Calculated properties

r2SCAN predicts that a neutral native palladium interstitial (Pd_i) in Ba6Pt2PdAu (R3, rhombohedral) (30-atom host supercell, chemical potentials taken from the elemental phases) has a formation energy of -0.74 eV.

PET-MAD-S 1.6 (machine-learned potential) gives a neutral scandium-on-ruthenium antisite (Sc_Ru) in Sc3RuPd2 (P4/mmm, tetragonal) (24-atom host supercell, chemical potentials taken from the elemental phases) a formation energy of 2.68 eV.

LDA gives a neutral missing scandium atom (V_Sc) (16-fold site) in Sc3Ni7P4 (C2/m, monoclinic) (28-atom host supercell, chemical potentials taken from the elemental phases) (remark: doubtful: it includes the strain energy of another functional's geometry) a formation energy of 4.45 eV.

r2SCAN gives a neutral interstitial oxygen atom (O_i) in Rh9Co2Zn (P4/mmm, tetragonal) (48-atom host supercell, chemical potentials taken from the elemental phases) a formation energy of 0.58 eV.

r2SCAN+D3(BJ) gives a neutral H interstitial in La2TiIr4Ge3 (P-4m2) (30-atom cell, from the pure elements) (remark: doubtful: it includes the strain energy of another functional's geometry) a formation energy of -0.27 eV.

PBEsol predicts that a neutral Ca-on-Zn antisite in Ca2Ni2Zn (Immm) (40-atom cell, from the pure elements) has a formation energy of 1.44 eV.

HSE06 predicts that a neutral scandium-on-hafnium antisite (Sc_Hf) in ScHf2Co4Si4 (C2/m, monoclinic) (33-atom host supercell, chemical potentials taken from the elemental phases) (remark: doubtful: it includes the strain energy of another functional's geometry) has a formation energy of 0.26 eV.

r2SCAN gives a neutral iron-on-platinum antisite (Fe_Pt) (next to 11 Fe and 1 Mn) in MnFe8Pt2Pd (Pm, monoclinic) (24-atom host supercell, chemical potentials taken from the elemental phases) (remark: not the ground state; doubtful: it includes the strain energy of another functional's geometry) a formation energy of 0.62 eV.